We ran PET-OMat-S (machine-learned potential) on ScNi2 in Fd-3m and found that its bulk modulus B is 143 GPa. When ordered BeI1.25Br0.75 in P1 is calculated with r²SCAN+D3(BJ), the hole effective mass m_h* harmonically averaged over directions is 2.949 m_e. When Pb2SnTiO6 in P4/mmm is calculated with PBE, the crystal density is 8.474 g/cm^3, the mean NN distance is 2.155 Å, the unit-cell edge length a is 4.058 Å, the length of lattice vector c is 8.055 Å and the avg. NN distance at the Sn site (6 neighbors) is 2.050 Å. We ran SevenNet-0 (machine-learned potential) on HfTaMoSi6 in P2 (under biaxial strain of +3.6% in the (100) plane) and found that its volume is 15.2 Å³ per atom. We ran PET-OMat-S+D3(BJ) (machine-learned potential) on ZrPCl in P3m1 (under biaxial strain of -1.6% in the (0001) plane) and found that its volume is 22.2 Å³ per atom. When MnSbPO5 in C2/m is calculated with PBE+U, the unit-cell edge length a is 12.13 Å, the unit-cell parameter b is 5.422 Å, the length of lattice vector c is 6.545 Å and the conventional-cell β is 110.1 °. We ran PBE on Cd2Zn3Se4Te in Imm2 (+1.5% biaxial strain in the (001) plane) and found that its energy relative to the unstrained structure is 1.909 meV atom⁻¹ and its avg. in-plane stress (+ = tension) is 0.816 GPa. When rhodium (Rh) in Fm-3m is calculated with PW91, the bulk modulus B is 253 GPa. As measured, Rh (Fm-3m) has a bulk modulus of 270.4 GPa (298 K, isothermal). We ran PBE on Sn2Ge2SeTe3 in Cm (uniaxially strained by -1.6% along [001]) and found that its volume is 29.4 Å³ per atom. When tantalum pentoxide (Ta2O5) in Pmm2 is calculated with PBE, the unit-cell edge length a is 3.866 Å, the unit-cell parameter b is 7.416 Å, the length of lattice vector c is 6.231 Å, the crystal density is 8.215 g/cm^3, the mean NN distance is 1.949 Å and the distance from tantalum to the closest atom in its first coordination shell is 1.929 Å. In experiments on Ta2O5 (phase not stated), the density is 8.2 g/cm³ (printed as specific gravity). When HfZrGe2O8 in I-4 is calculated with SevenNet-0 (machine-learned potential), the elastic stiffness c44 is 66.28 GPa, the Poisson's ratio (Hill) is 0.331, the aggregate compressional wave velocity V_P is 6.689 km s⁻¹, the transverse elastic wave velocity in the polycrystal is 3.365 km s⁻¹ and the Debye temperature from elastic constants is 510.1 K. We ran GW (G0W0 from PBE) on ordered W0.5Mo0.5Te2 in P-6m2 (external pressure of 4.5 GPa) and found that its calculated E_g is 0.75 eV.